[ωB97M-V//ωB97X-D3(BJ)] gaseous In(OH)2, name: dihydroxoindium: In 5s share of the extra electron's orbital in the relaxed anion = 47 %, O 2p share of the extra electron's orbital in the relaxed anion = 27 %, In 5p share of the extra electron's orbital in the relaxed anion = 18 %, share of the extra electron's orbital in the relaxed anion that lies outside the free atoms' occupied shells = 6 %, root-mean-square radius of the extra electron's orbital in the relaxed anion = 2.0 Å
[ωB97M-V//ωB97X-D3(BJ)] gaseous InMe(NEtMe), name: (ethylmethylamido)(methyl)indium: In 5s share of the extra electron's orbital in the relaxed anion = 35 %, In 5p share of the extra electron's orbital in the relaxed anion = 33 %, C 2p share of the extra electron's orbital in the relaxed anion = 18 %, share of the extra electron's orbital in the relaxed anion that lies outside the free atoms' occupied shells = 4 %, root-mean-square radius of the extra electron's orbital in the relaxed anion = 2.2 Å